First-principles data

formula, space group, functional, result
Cd3Ag, P-6m2, r2SCAN, current spin polarization P (majority minus minority) 0.00 %; minimum plasma frequency over all directions 7.72 eV; largest plasma energy ħω_p along any direction 7.77 eV; resistivity–mean free path product 11.8 10⁻¹⁶ Ω m²; resistivity–mean free path product along the most favorable axis 11.3 10⁻¹⁶ Ω m²; highest ρλ among the transport axes 13.0 10⁻¹⁶ Ω m²
MoPt, P4/mmm, r2SCAN, current spin polarization P (majority minus minority) 0.00 %; minimum plasma frequency over all directions 3.69 eV; largest plasma energy ħω_p along any direction 5.47 eV; resistivity–mean free path product 14.5 10⁻¹⁶ Ω m²; resistivity–mean free path product along the most favorable axis 11.0 10⁻¹⁶ Ω m²; highest ρλ among the transport axes 17.2 10⁻¹⁶ Ω m²
In4PS8, F-43m, r2SCAN, current spin polarization P (majority minus minority) 0.00 %; minimum plasma frequency over all directions 2.18 eV; largest plasma energy ħω_p along any direction 2.18 eV; resistivity–mean free path product 62.4 10⁻¹⁶ Ω m²; resistivity–mean free path product along the most favorable axis 62.4 10⁻¹⁶ Ω m²; highest ρλ among the transport axes 62.4 10⁻¹⁶ Ω m²
BiAcLi, P-6m2, r²SCAN+rVV10, current spin polarization P (majority minus minority) 19 %; root mean square Fermi velocity 4.60 10⁵ m/s; minimum plasma frequency over all directions 1.67 eV; resistivity–mean free path product 80.7 10⁻¹⁶ Ω m²; resistivity–mean free path product along the most favorable axis 68.5 10⁻¹⁶ Ω m²; highest ρλ among the transport axes 88.6 10⁻¹⁶ Ω m²
CaHf3N4, P63/mmc, r2SCAN, current spin polarization P (majority minus minority) 0.00 %; minimum plasma frequency over all directions 3.77 eV; largest plasma energy ħω_p along any direction 5.02 eV; resistivity–mean free path product 16.7 10⁻¹⁶ Ω m²; resistivity–mean free path product along the most favorable axis 14.3 10⁻¹⁶ Ω m²; highest ρλ among the transport axes 25.5 10⁻¹⁶ Ω m²
A15 SnTa3, -, r2SCAN, current spin polarization P (majority minus minority) 0.00 %; minimum plasma frequency over all directions 3.92 eV; largest plasma energy ħω_p along any direction 3.92 eV; resistivity–mean free path product 10.9 10⁻¹⁶ Ω m²; resistivity–mean free path product along the most favorable axis 10.9 10⁻¹⁶ Ω m²; highest ρλ among the transport axes 10.9 10⁻¹⁶ Ω m²
PbHf2C MAX phase, -, r²SCAN+rVV10, current spin polarization P (majority minus minority) 0.00 %; root mean square Fermi velocity 7.30 10⁵ m/s; minimum plasma frequency over all directions 3.12 eV; resistivity–mean free path product 13.2 10⁻¹⁶ Ω m²; resistivity–mean free path product along the most favorable axis 10.0 10⁻¹⁶ Ω m²; highest ρλ among the transport axes 35.9 10⁻¹⁶ Ω m²
Y5SbSe4, Immm, r2SCAN, current spin polarization P (majority minus minority) 0.00 %; minimum plasma frequency over all directions 4.37 eV; largest plasma energy ħω_p along any direction 5.59 eV; resistivity–mean free path product 14.9 10⁻¹⁶ Ω m²; resistivity–mean free path product along the most favorable axis 12.5 10⁻¹⁶ Ω m²; highest ρλ among the transport axes 19.0 10⁻¹⁶ Ω m²
LaNi2Si2, C2/c, r2SCAN, current spin polarization P (majority minus minority) 0.00 %; minimum plasma frequency over all directions 2.65 eV; largest plasma energy ħω_p along any direction 3.94 eV; resistivity–mean free path product 16.7 10⁻¹⁶ Ω m²; resistivity–mean free path product along the most favorable axis 13.7 10⁻¹⁶ Ω m²; highest ρλ among the transport axes 25.0 10⁻¹⁶ Ω m²
In2Rh3S2 shandite, -, r2SCAN, current spin polarization P (majority minus minority) 0.00 %; minimum plasma frequency over all directions 3.04 eV; largest plasma energy ħω_p along any direction 3.07 eV; resistivity–mean free path product 20.4 10⁻¹⁶ Ω m²; resistivity–mean free path product along the most favorable axis 20.1 10⁻¹⁶ Ω m²; highest ρλ among the transport axes 20.5 10⁻¹⁶ Ω m²
ZrSc2N3, C2/m, r2SCAN, current spin polarization P (majority minus minority) 0.00 %; minimum plasma frequency over all directions 5.45 eV; largest plasma energy ħω_p along any direction 5.63 eV; resistivity–mean free path product 13.8 10⁻¹⁶ Ω m²; resistivity–mean free path product along the most favorable axis 13.3 10⁻¹⁶ Ω m²; highest ρλ among the transport axes 14.6 10⁻¹⁶ Ω m²
Bi2K, Fd-3m, r²SCAN+rVV10, current spin polarization P (majority minus minority) 0.00 %; root mean square Fermi velocity 12.58 10⁵ m/s; minimum plasma frequency over all directions 6.82 eV; resistivity–mean free path product 13.9 10⁻¹⁶ Ω m²; resistivity–mean free path product along the most favorable axis 13.9 10⁻¹⁶ Ω m²; highest ρλ among the transport axes 13.9 10⁻¹⁶ Ω m²
In3MgSr4, Im-3m, r2SCAN, current spin polarization P (majority minus minority) 0.00 %; minimum plasma frequency over all directions 3.39 eV; largest plasma energy ħω_p along any direction 3.39 eV; resistivity–mean free path product 33.5 10⁻¹⁶ Ω m²; resistivity–mean free path product along the most favorable axis 33.5 10⁻¹⁶ Ω m²; highest ρλ among the transport axes 33.5 10⁻¹⁶ Ω m²
Nb5Si3, I4/mcm, r2SCAN, current spin polarization P (majority minus minority) 0.00 %; minimum plasma frequency over all directions 2.84 eV; largest plasma energy ħω_p along any direction 3.07 eV; resistivity–mean free path product 20.3 10⁻¹⁶ Ω m²; resistivity–mean free path product along the most favorable axis 19.0 10⁻¹⁶ Ω m²; highest ρλ among the transport axes 23.4 10⁻¹⁶ Ω m²
Ga2Ta5As, I4/mcm, r²SCAN+rVV10, current spin polarization P (majority minus minority) 0.00 %; root mean square Fermi velocity 4.96 10⁵ m/s; minimum plasma frequency over all directions 2.54 eV; resistivity–mean free path product 36.7 10⁻¹⁶ Ω m²; resistivity–mean free path product along the most favorable axis 36.3 10⁻¹⁶ Ω m²; highest ρλ among the transport axes 37.5 10⁻¹⁶ Ω m²
Hf3Te, I-4, r2SCAN, current spin polarization P (majority minus minority) 0.00 %; minimum plasma frequency over all directions 1.17 eV; largest plasma energy ħω_p along any direction 1.60 eV; resistivity–mean free path product 44.4 10⁻¹⁶ Ω m²; resistivity–mean free path product along the most favorable axis 38.0 10⁻¹⁶ Ω m²; highest ρλ among the transport axes 67.0 10⁻¹⁶ Ω m²
Pb3Au, Pm-3m, r2SCAN, current spin polarization P (majority minus minority) 0.00 %; minimum plasma frequency over all directions 6.66 eV; largest plasma energy ħω_p along any direction 6.66 eV; resistivity–mean free path product 12.2 10⁻¹⁶ Ω m²; resistivity–mean free path product along the most favorable axis 12.2 10⁻¹⁶ Ω m²; highest ρλ among the transport axes 12.2 10⁻¹⁶ Ω m²
SrCa2Rh, Pnma, r2SCAN, current spin polarization P (majority minus minority) 0.00 %; minimum plasma frequency over all directions 1.95 eV; largest plasma energy ħω_p along any direction 2.95 eV; resistivity–mean free path product 30.7 10⁻¹⁶ Ω m²; resistivity–mean free path product along the most favorable axis 22.0 10⁻¹⁶ Ω m²; highest ρλ among the transport axes 46.2 10⁻¹⁶ Ω m²
LiAu2Ga2, Pmmn, r²SCAN+rVV10, current spin polarization P (majority minus minority) 0.00 %; root mean square Fermi velocity 10.27 10⁵ m/s; minimum plasma frequency over all directions 5.79 eV; resistivity–mean free path product 10.5 10⁻¹⁶ Ω m²; resistivity–mean free path product along the most favorable axis 8.4 10⁻¹⁶ Ω m²; highest ρλ among the transport axes 15.9 10⁻¹⁶ Ω m²
Ta3Te4, P63/m, r²SCAN+rVV10, current spin polarization P (majority minus minority) 0.00 %; root mean square Fermi velocity 2.94 10⁵ m/s; minimum plasma frequency over all directions 0.63 eV; resistivity–mean free path product 40.9 10⁻¹⁶ Ω m²; resistivity–mean free path product along the most favorable axis 15.0 10⁻¹⁶ Ω m²; highest ρλ among the transport axes 306.5 10⁻¹⁶ Ω m²
SnZrMg2, P4/mmm, r²SCAN+rVV10, current spin polarization P (majority minus minority) 0.00 %; root mean square Fermi velocity 5.99 10⁵ m/s; minimum plasma frequency over all directions 3.63 eV; resistivity–mean free path product 19.6 10⁻¹⁶ Ω m²; resistivity–mean free path product along the most favorable axis 18.0 10⁻¹⁶ Ω m²; highest ρλ among the transport axes 23.9 10⁻¹⁶ Ω m²
HfTaC2, R-3m, r²SCAN+rVV10, current spin polarization P (majority minus minority) 0.00 %; root mean square Fermi velocity 8.33 10⁵ m/s; minimum plasma frequency over all directions 6.32 eV; resistivity–mean free path product 10.2 10⁻¹⁶ Ω m²; resistivity–mean free path product along the most favorable axis 9.5 10⁻¹⁶ Ω m²; highest ρλ among the transport axes 10.6 10⁻¹⁶ Ω m²
CdI2-type ZrTe2, -, r²SCAN+D4, "current spin polarization P (majority minus minority) 0.00 %; root mean square Fermi velocity 3.94 10⁵ m/s; ω_p,a 1.72 eV; plasma frequency along the b axis 1.72 eV; plasma frequency for light polarized along c 0.68 eV; minimum plasma frequency over all directions 0.68 eV"
PtLaSi2, Cmcm, r2SCAN, current spin polarization P (majority minus minority) 0.00 %; minimum plasma frequency over all directions 3.30 eV; largest plasma energy ħω_p along any direction 5.00 eV; resistivity–mean free path product 18.0 10⁻¹⁶ Ω m²; resistivity–mean free path product along the most favorable axis 14.9 10⁻¹⁶ Ω m²; highest ρλ among the transport axes 29.2 10⁻¹⁶ Ω m²